DFT results

DFT (r2SCAN) gives the (110) facet of In$_8$Cu$_4$Rh$_3$Li (Pm$\bar{3}$m, cubic) (remark: on the LiRhCu2In4 side of (110), C next to Rh, O to In and Li) a r²SCAN co-adsorption energy of adjacent CO$_2$ fragments of -1.05 eV.
DFT (r2SCAN) predicts that the (100) surface of Pt2ZnAl (P21) (remark: on (100), C next to Pt, O to Al, Pt and Zn) has a r²SCAN co-adsorption energy of adjacent CO$_2$ fragments of -0.56 eV.